Simulation summary

ordered Ge0.375Si0.625 (Cm), [100] axis strained uniaxially by -0.75% by PET-OMat-S (machine-learned potential) → lowest optical phonon at the zone centre (negative if imaginary) 78.00 cm⁻¹
Bi2Te3, two-dimensional (2D) nanosheet, isotropic in-plane strain of +2% by PET-OMat-S+D3(BJ) (machine-learned potential) → lowest optical phonon at the zone centre (negative if imaginary) 37.04 cm⁻¹
Ba2F2ClI (P4mm), [110] axis strained uniaxially by +1% by PBEsol → lowest optical phonon at the zone centre (negative if imaginary) 60.71 cm⁻¹, mean electronic relative permittivity 3.358
Heusler ZnNi2Ge by PBE → lowest optical phonon at the zone centre (negative if imaginary) 134.8 cm⁻¹